DFT results

Calculations on vacancy-compensated 12.5 cation% Y-doped ZrO$_2$ in the polar Pca21 structure (3.12% of O sites vacant, layer-by-layer dopant filling of adjoining cation planes stacked along a) (zero stress, Zr$_{28}$Y$_4$O$_{62}$ supercell, single domain, axis 1 ∥ long axis, axis 3 ∥ P (fluorite reference)) with r²SCAN (remark: not checked against measurements; the polar phase is strongly distorted) yield a d$_{33}$ of -1.3 pm/V, a d$_{31}$ of 1.3 pm/V, a d$_{32}$ of -2.4 pm/V, a d$_{15}$ of 3.5 pm/V, a d$_{24}$ of 23.8 pm/V and a substrate-clamped piezoelectric response d33,f along c of -1.81 pm/V.
With ωB97M-V//ωB97X-D3(BJ), we obtain for the SnF⁺ + F + 2e⁻ channel in electron ionization of gaseous SnF$_2$ (remark: not checked against measurements) a reaction threshold energy from thermochemistry at 0 K of 12.44 eV.